{"compound": "Cu5Co7", "space_group": "P3m1, no. 156", "system": "on the lattice of Rh5Co7", "method": "r2SCAN", "magnetic moment per atom [μ_B/atom]": 1.11}
{"compound": "Fe3C", "space_group": "R-3c", "system": "spins up-up-down", "method": "PBEsol", "spin polarization near the Fermi level [%]": 9.55, "maximum site-projected spin moment [Bohr magnetons]": 1.672}